{"formula": "α-cristobalite SiO2(101) surface with 4.9 single silanol groups/nm²", "case": "reaction O-Sn(NMe2)2(OH)* + H2O → O-Sn(NMe2)(OH)2* + HNMe2 (co-reactant's ligand exchange; following O-H* + Sn(NMe2)4 → O-Sn(NMe2)3* + HNMe2 and then O-Sn(NMe2)3* + H2O → O-Sn(NMe2)2(OH)* + HNMe2; the grafted Sn is bonded to one O of the surface), lateral cell size 1.63 nm²", "xc": "RPBE//r2SCAN+rVV10", "remark": "not checked against measurements", "pre-reaction adsorption energy (negative = energetically favorable) [eV]": -0.44, "ΔE from infinitely separated reactants to infinitely separated products [eV]": -0.61, "ΔE (separated reactants → adsorbed products, before desorption) [eV]": -0.86, "volatile by-product desorption energy [eV]": 0.25}
{"formula": "H-Ge(100) surface (2×1, 1 H on each dimer atom)", "case": "etch step (*Ge)2(*GeH)Ge• + CHF3(g) → (*Ge)2(*GeH)GeF + CHF2(g) (the dangling bond taking F from CHF3), 1.28 nm² slab model", "xc": "HSE06-D3(BJ)//r2SCAN+rVV10", "remark": "not checked against measurements", "energy of adsorption before reaction (negative = favourable) [eV]": -0.18, "relative energy of the separated products (separated reactants = 0) [eV]": 0.70, "energy of the adsorbed products relative to the separated reactants [eV]": 0.53, "desorption energy E_des of the volatile product [eV]": 0.18}